LDA+U predicts that the neutral O interstitial in Cr₅V₃ (P4/mmm, no. 123) (supercell size: 32 atoms) has a DOS within ~0.4 eV of E_F of 0.651 states/eV per atom. TPSS predicts that ordered VTa₀.₅Nb₀.₅O₄ (Cmm2, no. 35) has a DOS within ~0.4 eV of E_F of 0.280 states/eV per atom, a spin polarization P close to the Fermi level of 98.43 % and a maximum spin magnetic moment on a single atom of 1.766 μB. HSE06 hybrid DFT gives Al₂Sr₃Si₂ (Immm, no. 71) a DOS within ~0.2 eV of E_F of 0.234 states/eV per atom. HSE06 hybrid DFT gives a neutral O vacancy (site 2 of 2) in ZrPbSc₂O₆ (R3, no. 146) (30-atom simulation cell, with respect to the elemental phases) a defect formation enthalpy ΔH_f of 5.57 eV. HSE06 hybrid DFT predicts that the IrAsTe (001) surface (P2₁3, no. 198) (slab thickness = 6.2 Å) has a VBM depth below vacuum of 5.25 eV. DFT-LDA gives the neutral O interstitial in In₃Zr₅ (P6₃/mcm, no. 193) (indium-rich, 32 atoms/cell) (remark: doubtful: it includes the strain energy of another functional's geometry) a defect formation enthalpy ΔH_f of -6.56 eV. N12 gives a Sn atom occupying an As lattice site (site 2 of 2) in ordered InAs₀.₇₅Sb₀.₂₅ (I-42m, no. 121) (substituted fraction x = 1/12) a computed energy gap between occupied and unoccupied states of 0.000 eV. r2SCAN meta-GGA gives a neutral Ni vacancy (11-fold site) in Sn₂InNi₈ (Immm, no. 71) (supercell size: 33 atoms) a DOS within ~0.4 eV of E_F of 0.890 states/eV per atom. MACE-MPA-0 (machine-learned potential) gives a W atom occupying a Ta lattice site (next to 6 Nb and 2 Ta) in ordered Ta₀.₁₈₇₅Nb₀.₈₁₂₅ (Amm2, no. 38) (substituted fraction x = 1/6) a ΔE_sub of -0.16 eV. HSE06 hybrid DFT gives ordered TaRuGa₀.₅Al₀.₅ (Amm2, no. 38) a computed band gap of 0.00 eV. HSE06 hybrid DFT predicts that neutral Ni on the Cu site in Cu₂AgNi (P4/mmm, no. 123) (32-atom simulation cell, with respect to the elemental phases) (remark: doubtful: it includes the strain energy of another functional's geometry) has a defect formation enthalpy ΔH_f of 0.54 eV. DFT (PBEsol) predicts that RuNbC (P4/nmm, no. 129) has a cell volume per atom of 12.1 Å³ per atom.